DFT-PBEsol gives Zr3CN2 in P-3m1 (under uniaxial strain of +1.5% in the [1-100] direction) a mean transverse strain of -0.355 %. DFT-PBEsol predicts that 33R-carborundum in R3m (under uniaxial strain of -0.8% in the [0001] direction) has a mean transverse strain of 0.080 %. DFT-PBE gives YGaN2 in P-4m2 (-0.75% uniaxial strain along [001]) a mean transverse strain of 0.300 %. DFT-r2SCAN gives Ba2RuNbO6 in P4/mmm (under uniaxial strain of +3% in the [110] direction) a mean transverse strain of -0.757 %. DFT-PBEsol gives MgTa2O6 in P42/mnm (+3.6% uniaxial strain along [001]) a mean transverse strain of -1.044 %. DFT-PBEsol predicts that zinc telluride in P63mc (under uniaxial strain of +0.75% in the [11-20] direction) has a mean transverse strain of -0.212 %. DFT-r2SCAN gives MgIn2HfO6 in P-3m1 (under uniaxial strain of +2.25% in the [11-20] direction) a mean transverse strain of -0.768 %. DFT-PBEsol predicts that CuSnF6 in R-3 (under uniaxial strain of +2% in the [0001] direction) has a mean transverse strain of -1.251 %. DFT-PBEsol predicts that chalcopyrite copper gallium selenide (under uniaxial strain of +0.5% in the [110] direction) has a mean transverse strain of -0.150 %. rev-vdW-DF2 gives CdI2-type ferrous bromide (under uniaxial strain of +1% in the [11-20] direction) a mean transverse strain of -0.254 %. DFT-PBE gives germanium(IV) selenide in I-42d (under uniaxial strain of +4.5% in the [001] direction) a mean transverse strain of -2.475 %. DFT-PBEsol predicts that ordered In0.5Ga0.5N in P3m1 (under uniaxial strain of +0.75% in the [1-100] direction) has a mean transverse strain of -0.204 %. DFT-PBEsol gives MgZn2O3 in P3m1 (-3% uniaxial strain along [1-100]) a mean transverse strain of 1.099 %. DFT (LDA) predicts that RbC8 in P6/mmm (-2% uniaxial strain along [0001]) has a mean transverse strain of 0.044 %. DFT-PBE gives ordered AlP0.75As0.25 in R3m (under uniaxial strain of -3% in the [1-100] direction) a mean transverse strain of 0.772 %. DFT-PBE gives ordered InP0.5Sb0.5 in R3m (under uniaxial strain of +1.2% in the [1-100] direction) a mean transverse strain of -0.322 %. DFT-r2SCAN gives magnesium germanium nitride in P3m1 (under uniaxial strain of +1.5% in the [0001] direction) a mean transverse strain of -0.257 %. DFT-PBE predicts that tetragonal strontium molybdate(VI) (under uniaxial strain of +1% in the [001] direction) has a mean transverse strain of -0.247 %. DFT-PBEsol gives σ-Ta2Al (under uniaxial strain of -1% in the [110] direction) a mean transverse strain of 0.269 %. DFT-r2SCAN predicts that ordered Mg0.5Zn0.5O in P-3m1 (under uniaxial strain of +2.4% in the [11-20] direction) has a mean transverse strain of -0.575 %. DFT-PBE gives InAl2N3 in P3m1 (+3% uniaxial strain along [11-20]) a mean transverse strain of -0.787 %. DFT-PBEsol gives GaAl2N3 in P3m1 (under uniaxial strain of +2% in the [0001] direction) a mean transverse strain of -0.306 %. DFT-PBE predicts that CaAgP in P-62m (under uniaxial strain of +1% in the [0001] direction) has a mean transverse strain of -0.262 %. DFT-r2SCAN gives SnPbSeTe in P4/mmm (under uniaxial strain of +3% in the [001] direction) a mean transverse strain of -0.207 %.